Simulation summary

Compound & Case & Method & Remark & Result \\
\hline
gaseous W(CO)5(PH3) & name: pentacarbonyl(phosphine)tungsten & B2GP-PLYP-D3(BJ)//ωB97X-D3(BJ) & not checked against measurements; another form is lower in this method & EA (adiabatic, anion made up of loosely associated fragments) 0.43 eV; VDE (fragmented anion, loosely held together) 2.11 eV \\
ion-pair production in the gas phase (e + CrOCl4 → CrCl4⁺ + O⁻ + e) & - & CCSD(T)//ωB97X-D3(BJ) & not checked against measurements; some of this molecule's thresholds have a large triples correction & thermodynamic energy threshold E_thr at 0 K 10.94 eV \\